[evGW0] Cd4Mg7PbS16Zn4 in I-4: calculated band gap = 2.55 eV
[DFT (r2SCAN)] In2O5Sn in Pnnm: volume = 16.4 Å³ per atom
[DFT (r2SCAN)] NaPd3B in Pm-3m: volume = 14.6 Å³ per atom
[r²SCAN+rVV10] Pb4GeTeS4 in R-3m: volume = 26.2 Å³ per atom
[r²SCAN+rVV10] Sc2ZnN in P63/mmc: shear modulus = 54 GPa, Young's modulus = 139 GPa
[the study of a defect in HSE06 (with r²SCAN+rVV10's lattice and size correction)] Bi3SbTe6 in P2_1/m, Bi_Sb defect: defect's donor level by HSE06, below the conduction-band bottom = 0.94 eV, defect's deepest level by HSE06, from the nearer band edge = 0.02 eV
[hybrid DFT (HSE06)] PbIn4Te7 in Pmn21: calculated least direct gap = 2.20 eV, calculated band gap with spin-orbit coupling = 1.83 eV
[DFT (r2SCAN)] Ru2YZr(102) slab in P4/mmm: work function = 3.92 eV
[DFT (r2SCAN)] NaPd2Si2 in I4/mmm: bulk modulus = 101 GPa
[r²SCAN+rVV10] Ca4N2S in Pnma: volume = 18.3 Å³ per atom
[G0W0@r²SCAN] AgCd2InSe4 in I-42m, start: r²SCAN, carriers: both: hole mass by G0W0, in the heaviest direction = 0.83 mₑ, assured density-of-states mass of the holes by G0W0 = 0.68 mₑ, complexity factor of the holes by G0W0 = 0.9, assured complexity factor of the holes by G0W0 = 0.9
[r²SCAN+U] Fe8O32P7V(10-2) slab in P1: surface energy = 0.49 J/m²